Calculated properties

DFT (PBEsol) gives the band of the symmetric Si-N stretch of N bonded to two C and Si (mixed with the Si-C stretch of CH3 bonded to Si; symmetric N-C stretch of CH3 bonded to N; one mode per cell) at the reacting site after the step O-H* + SiMe2(NMe2)2 → O-SiMe(NMe2)2* + CH4 on SiO2(101) (α-cristobalite, 4.9 single silanols/nm²) (simulation cell of 1.6 nm²) (remark: not checked against measurements; the product may have lower forms; less sure, as it couples to atoms that were held; rough, from few k-points) an IR band intensity per simulation cell (sum over both field directions parallel to the surface) of 24 km/mol.

r2SCAN+rVV10 predicts that the band of the Si-H stretch of SiH bonded to Ge and two Si (one mode per cell) beside the reacting site before the step SiH3CH3(g) → SiH2CH3* + H* (at two bonded surface atoms (bare Ge and bare Ge)) on H-terminated Si(110) (apart from the reaction site) (simulation cell of 1.3 nm²) (remark: not checked against measurements) has an IR intensity per cell with the field normal to the surface of 10 km/mol.

DFT (PBEsol) gives the band of the Si-C stretch of CH2 bonded to C and Si (one mode per cell) at the reacting site after the step O-H* + Si(nPr)Cl3 → O-Si(nPr)Cl2* + HCl on hydroxylated m-HfO2(-111) surface (OH coverage: 2.3 nm⁻² terminal, 2.3 nm⁻² bridging) (simulation cell of 1.3 nm²) (remark: not checked against measurements; the product may have lower forms) an IR intensity per cell with the field normal to the surface of 20 km/mol.